Simulation summary

DFT-r2SCAN gives Mg3ZnCd2Te6 [No. 157] a theoretical density of 4.683 g/cm³, a mean nearest-neighbor separation of 2.743 Å, a lattice parameter a of 7.880 Å, a lattice constant c of 7.442 Å, an average distance between Zn and its 4 nearest neighbours of 2.662 Å and an average distance between Cd and its 4 nearest neighbours of 2.849 Å. DFT-PBE predicts that Ni12Ge2AlSi [No. 139] has a theoretical density of 8.344 g/cm³, a mean nearest-neighbor separation of 2.495 Å, a lattice parameter a of 5.031 Å, a lattice constant c of 14.23 Å, an average distance between Si and its 12 nearest neighbours of 2.495 Å and an average distance between Al and its 12 nearest neighbours of 2.511 Å. PBE+D3(BJ) predicts that Hg2GeO4 [No. 70] has a theoretical density of 8.488 g/cm³, a mean nearest-neighbor separation of 1.875 Å and an average interlayer distance d of 2.701 Å. DFT-PBE gives GeCSi2O8 [No. 5] a theoretical density of 3.006 g/cm³, a mean nearest-neighbor separation of 1.545 Å, an average distance between Ge and its 4 nearest neighbours of 1.757 Å and an average distance between C and its 4 nearest neighbours of 1.396 Å. DFT-PBEsol predicts that Mg4Si3GeN8 [P1] has a theoretical density of 3.479 g/cm³, a mean nearest-neighbor separation of 1.835 Å, a lattice parameter a of 5.037 Å, a length of lattice vector b of 5.330 Å, a lattice constant c of 6.509 Å and an average distance between Ge and its 4 nearest neighbours of 1.857 Å. DFT-PBE gives Hg2Zn2Se2TeS [R3m] a theoretical density of 6.375 g/cm³, a mean nearest-neighbor separation of 2.535 Å, a lattice parameter a of 4.279 Å, a lattice constant c of 41.87 Å, an average distance between Te and its 4 nearest neighbours of 2.689 Å and an average distance between S and its 4 nearest neighbours of 2.548 Å. DFT-r2SCAN predicts that Zr3SnSi4S2O14 [Pm] has a theoretical density of 4.380 g/cm³, a mean nearest-neighbor separation of 1.742 Å, a lattice parameter a of 6.083 Å, a length of lattice vector b of 6.636 Å, a lattice constant c of 7.466 Å and a conventional unit-cell parameter β of 94.16 deg. DFT-r2SCAN predicts that Ti2WSi5Ge [No. 5] has a theoretical density of 6.490 g/cm³, a mean nearest-neighbor separation of 2.539 Å, a lattice parameter a of 4.724 Å, a length of lattice vector b of 8.193 Å, a lattice constant c of 6.514 Å and a conventional unit-cell parameter β of 90.04 deg. DFT-PBEsol gives Pd6Pt2GeSi7 [No. 6] a theoretical density of 9.109 g/cm³, a mean nearest-neighbor separation of 2.434 Å, a lattice parameter a of 5.584 Å, a length of lattice vector b of 6.998 Å, a lattice constant c of 6.055 Å and a conventional unit-cell parameter β of 90.02 deg. DFT-PBEsol predicts that Cs4Hg2Te3S [No. 6] has a theoretical density of 5.084 g/cm³, a mean nearest-neighbor separation of 2.994 Å, a lattice parameter a of 8.508 Å, a length of lattice vector b of 4.906 Å, a lattice constant c of 10.55 Å and a conventional unit-cell parameter β of 90.63 deg. Experiment gives CO2 (solid, Pa-3) a density of 1557 kg/m³ (198 K). DFT-PBEsol predicts that alpha-cristobalite-like CO2 [P41212] has a theoretical density of 3.235 g/cm³, a mean nearest-neighbor separation of 1.370 Å, a lattice parameter a of 4.024 Å, a lattice constant c of 5.580 Å and an average distance between C and its 4 nearest neighbours of 1.393 Å. DFT-PBEsol predicts that CsKAgBiI2Br4 [I-4m2] has a theoretical density of 4.748 g/cm³, a mean nearest-neighbor separation of 3.033 Å, a lattice parameter a of 7.923 Å, a lattice constant c of 11.84 Å, an average distance between Br and its 2 nearest neighbours of 2.801 Å and an average distance between I and its 2 nearest neighbours of 2.959 Å.